Calculated properties

Formula; Case; Functional; Remark; Lower limit of log10 of the uptake rate on Ru(0001) over that on SiOCH (150 °C); Upper limit of log10 of the uptake rate on Ru(0001) over that on SiOCH (150 °C)
bare Ru(0001) versus methylated amorphous SiO2 (a model of SiOCH), with 2.8 Si-CH3 and 1.4 OH per nm²; "initial uptake of bis(ethylcyclopentadienyl)ruthenium after the inhibitor 1,2,4-triazole (100 Pa; a layer with a one-molecule gap in each cell wherever it stays), precursor at 10 Pa"; transition-state theory on optB88-vdW//r2SCAN+rVV10 (no better than guessing on published processes); "r2SCAN+rVV10 missed its lab check on sticking probabilities; first steps on ideal surfaces, not a film's selectivity; one patch of a glass that a learned potential made; the limits are for a further step that takes 1 s or no time; the slab may have a lower form; this approach missed its lab check on selectivity; uptake on Ru(0001) may be too high; uptake on SiOCH may be too high"; 14.4; 18.1